Calculated properties

The reaction Si-N-H* + WF6 → Si-N-WF5* + HF (next cycle's ligand exchange; following N-H* + SiCl4 → N-SiCl3* + HCl and then N-SiCl3* + NH3 → N-SiCl2(NH2)* + HCl and then N-SiCl2(NH2)* + NH3 → N-SiCl(NH2)2* + HCl and then N-SiCl(NH2)2* + NH3 → N-Si(NH2)3* + HCl; the grafted Si is bonded to one NH of the surface) on β-Si3N4(0001) with 6.0 NH2 and 6.0 NH per nm² (1.50 nm² cell) was studied in transition-state theory on rev-vdW-DF2//r²SCAN+rVV10 (remark: r2SCAN+rVV10 missed its lab check on barriers), where its log10 of the gas-surface reaction rate per available site (s⁻¹) at a reactant partial pressure of 1 Torr and 100 °C equals -1.8, its log10 of the gas-surface reaction rate per available site (s⁻¹) at a reactant partial pressure of 1 Torr and 200 °C equals -1.5, its log10 of the gas-surface reaction rate per available site (s⁻¹) at a reactant partial pressure of 1 Torr and 300 °C equals -1.4, its log10 of the gas-surface reaction rate per available site (s⁻¹) at a reactant partial pressure of 1 Torr and 400 °C equals -1.2, its log10(k_f/s⁻¹) at 100 °C starting from the adsorbed pre-reaction complex equals 1.2 and its log10(k_f/s⁻¹) at 200 °C starting from the adsorbed pre-reaction complex equals 3.7.
Within transition-state theory on RPBE//r²SCAN+rVV10, the etch step (*Si)2(*SiI)SiI + H2O(g) → (*Si)2SiI(OH) + *SiHI (H2O breaking the Si-Si dimer bond) on iodine-passivated Si(100)-2×1 surface with one iodine atom on each dimer atom (supercell cross-section 1.18 nm²) (remark: r2SCAN+rVV10 missed its lab check on barriers; a higher saddle may lie on the way; a lower path may exist; includes the strain of a crowded layer) is found to have a log10 of the forward rate per vacant site (s⁻¹) from the gas at a reactant partial pressure of 1 Torr and 25 °C of -43.9, a log10 of the forward rate per vacant site (s⁻¹) from the gas at a reactant partial pressure of 1 Torr and 250 °C of -24.1 and a log10 of the forward rate per vacant site (s⁻¹) from the gas at a reactant partial pressure of 1 Torr and 600 °C of -13.3.
The reaction Sn-O-H* + ZnEt2 → Sn-O-ZnEt* + C2H6 (next cycle's ligand exchange; following O-H* + SnCl4 → O-SnCl3* + HCl and then O-SnCl3* + H2O → O-SnCl2(OH)* + HCl and then O-SnCl2(OH)* + H2O → O-SnCl(OH)2* + HCl and then O-SnCl(OH)2* + H2O → O-Sn(OH)3* + HCl; the grafted Sn is bonded to one O and one OH of the surface) on α-cristobalite SiO2(101) slab with 4.9 single Si–OH groups per square nanometer of surface (slab area 1.63 nm² per cell) was studied in transition-state theory on RPBE//r²SCAN+rVV10 (remark: r2SCAN+rVV10 missed its lab check on barriers; the starting surface has a lower form), where its log10 of the gas-surface reaction rate per available site (s⁻¹) at a reactant partial pressure of 1 Torr and 100 °C equals -9.5, its log10 of the gas-surface reaction rate per available site (s⁻¹) at a reactant partial pressure of 1 Torr and 200 °C equals -7.3, its log10 of the gas-surface reaction rate per available site (s⁻¹) at a reactant partial pressure of 1 Torr and 300 °C equals -5.9 and its log10 of the gas-surface reaction rate per available site (s⁻¹) at a reactant partial pressure of 1 Torr and 400 °C equals -4.8.
The reaction O-H* + Ge2H6 → O-GeH3* + GeH4 (first ligand exchange; GeH3 = germyl) on hydroxylated α-Al2O3(0001) surface bearing 15.3 bridging OH per nm² (slab area 1.37 nm² per cell) was studied in transition-state theory on HSE06-D3(BJ)//r²SCAN+rVV10 (remark: r2SCAN+rVV10 missed its lab check on barriers), where its log10 of the gas-surface reaction rate per available site (s⁻¹) at a reactant partial pressure of 1 Torr and 100 °C equals -15.5, its log10 of the gas-surface reaction rate per available site (s⁻¹) at a reactant partial pressure of 1 Torr and 200 °C equals -12.0, its log10 of the gas-surface reaction rate per available site (s⁻¹) at a reactant partial pressure of 1 Torr and 300 °C equals -9.6, its log10 of the gas-surface reaction rate per available site (s⁻¹) at a reactant partial pressure of 1 Torr and 400 °C equals -7.9, its log10(k_f/s⁻¹) at 100 °C starting from the adsorbed pre-reaction complex equals -11.0 and its log10(k_f/s⁻¹) at 200 °C starting from the adsorbed pre-reaction complex equals -6.1.
Within transition-state theory on rev-vdW-DF2//r²SCAN+rVV10, the reaction NH3(g) → NH2* + H* (dissociative adsorption; NH2 goes to the Ge adatom and H to the Ge rest atom) at an adatom and the nearest rest atom (bare Ge and bare Ge) on clean Ge(111)-2×2 with adatoms (1.66 nm² cell) (remark: r2SCAN+rVV10 missed its lab check on barriers) is found to have a log10 of the rate in s⁻¹ per unoccupied site for gas-phase reactant at 1 Torr crossing the barrier at 300 °C of -1.7, a log10 of the rate in s⁻¹ per unoccupied site for gas-phase reactant at 1 Torr crossing the barrier at 400 °C of -1.1, a log10 of the rate in s⁻¹ per unoccupied site for gas-phase reactant at 1 Torr crossing the barrier at 500 °C of -0.7, a lg(k/s⁻¹), adsorbed state → TS, at 300 °C of 5.3, a lg(k/s⁻¹), adsorbed state → TS, at 400 °C of 6.2 and a lg(k/s⁻¹), adsorbed state → TS, at 500 °C of 6.9.